Simulation summary

Formula  System  Functional  Remark  Solution energy (taking up corundum and H2O and giving off monoclinic HfO2) [eV per Al]
a free-standing (111) film of 6 cation layers cut from polar orthorhombic (Pca21) HfO2  polar axis c, with 1 × (OH⁻ added on the positive face and H⁺ added on the negative face), doped with 1 Al for Hf and 1 interstitial H per 45 Å² cell, dopants in the middle layers  r2SCAN on r2SCAN+rVV10 geometries  not checked against measurements  1.035